DFT results

DFT (PBEsol) gives BaN2 (I4/mmm) (on the lattice of SrN2) a density of states within about 0.2 eV of the Fermi level of 0.477 states/eV per atom. DFT-LDA gives WRu₂Zn (P4/mmm, #123) a density of states within about 0.2 eV of the Fermi level of 0.527 states/eV per atom, a mean Fermi velocity of 3.775 10⁵ m/s, a Drude plasma energy (mean over directions) of 4.443 eV, a Drude plasma energy (in the basal plane) of 5.276 eV, a Drude plasma energy (along c) of 1.881 eV and a resistivity times mean free path, ρλ (mean over directions) of 12.27 10⁻¹⁶ Ω m².